Simulation summary

Task: estimate the r2SCAN result for La<sub>2</sub>MnIr<sub>4</sub>As<sub>3</sub> [P-4m2] (remark: not the ground state).
Answer: total magnetic moment per atom 0.40 μ_B/atom

Task: estimate the LDA result for Fe<sub>2</sub>N [P-3m1].
Answer: total magnetic moment per atom 1.03 μ_B/atom
Experimentally, Fe2N (ζ, Pbcn) has a saturation moment per atom of 0.033 μB (0 K).

Q: What does PBEsol give for Heusler DyPd₂Pb?
A: The total magnetic moment per atom is 1.19 μ_B/atom.

Q: What does PBEsol give for RbCrSnSe<sub>4</sub> [P1] (P1 ordering, 56% unlike pairs)?
A: The total magnetic moment per atom is 0.43 μ_B/atom.

Task: estimate the PBEsol result for Fe<sub>3</sub>CoPdCu [P3m1].
Answer: total magnetic moment per atom 1.62 μ_B/atom

Task: estimate the r2SCAN result for Mn<sub>2</sub>IrCo<sub>2</sub>PdAl<sub>2</sub> [Pmmm].
Answer: total magnetic moment per atom 1.13 μ_B/atom

Task: estimate the PBEsol result for K2MoOCl5 [I4mm].
Answer: total magnetic moment per atom 0.11 μ_B/atom

Task: estimate the PBEsol result for Co<sub>2</sub>Si [Fm-3m].
Answer: total magnetic moment per atom 0.14 μ_B/atom

Q: What does PBEsol give for NiPtF<sub>6</sub> [P312]?
A: The total magnetic moment per atom is 0.25 μ_B/atom.
In experiments on NiPtF6 (LiSbF6 type, R-3), the saturation moment per atom is 0.136 μB (4.2 K, magnetization vs 1/H).

Task: estimate the r2SCAN result for TmZnSn [P6<sub>3</sub>/mmc] (remark: doubtful: the cells may be in different spin or electronic states, so their differences needn't come from the stated change).
Answer: total magnetic moment per atom 0.48 μ_B/atom

Task: estimate the HSE06 result for MnPtTe [R3m].
Answer: total magnetic moment per atom 0.00 μ_B/atom

Q: What does LDA give for TiBrI<sub>2</sub> [Ama2] (uniaxial ε_[010] = +3%, ε<sub>⊥</sub> = 0) (remark: doubtful: the k-mesh, or the interpolation on it, may be too coarse)?
A: The total magnetic moment per atom is 0.12 μ_B/atom.

Q: What does PBEsol give for Ti<sub>3</sub>WO<sub>8</sub> [Immm]?
A: The total magnetic moment per atom is 0.04 μ_B/atom.

Q: What does HSE06 give for SrCaFeGeO6 [F-43m]?
A: The total magnetic moment per atom is 0.40 μ_B/atom.

Q: What does HSE06 give for MnRh<sub>2</sub>In [P4/mmm] (+1% equibiaxial strain in (001))?
A: The total magnetic moment per atom is 1.22 μ_B/atom.

Task: estimate the r2SCAN+rVV10 result for Cs<sub>4</sub>CrSnBr<sub>12</sub> [R-3m].
Answer: total magnetic moment per atom 0.15 μ_B/atom

Q: What does r2SCAN give for TiIr<sub>2</sub>Ni [I-4m2] (in the TiCo<sub>2</sub>Ni lattice)?
A: The total magnetic moment per atom is 0.03 μ_B/atom.

Task: estimate the MS-B86bl result for PdNi<sub>4</sub>In [P-6m2].
Answer: total magnetic moment per atom 0.24 μ_B/atom

Task: estimate the GAM result for Mg<sub>2</sub>HfZrCo<sub>2</sub>Ga<sub>2</sub> [P-4m2] (in the Mg<sub>2</sub>HfZrRh<sub>2</sub>Ga<sub>2</sub> lattice).
Answer: total magnetic moment per atom 0.31 μ_B/atom

Q: What does MS1 give for MnRu2In3 [P4/mmm]?
A: The total magnetic moment per atom is 0.60 μ_B/atom.

Task: estimate the HSE06 result for CuCrO<sub>4</sub> [Cmcm] (uniaxial strain ∥ [100]: +0.8%).
Answer: total magnetic moment per atom 0.17 μ_B/atom

Q: What does PBEsol give for Sr2FeTaO6 [P4/mmm] (+1% biaxial strain in the (001) plane)?
A: The total magnetic moment per atom is 0.37 μ_B/atom.

Task: estimate the WC result for Fe<sub>2</sub>Pt<sub>3</sub>Pd<sub>2</sub> [C2/m] (parallel spins).
Answer: total magnetic moment per atom 1.02 μ_B/atom

Q: What does HSE06 give for ScMnS<sub>3</sub> [Pnma]?
A: The total magnetic moment per atom is 0.80 μ_B/atom.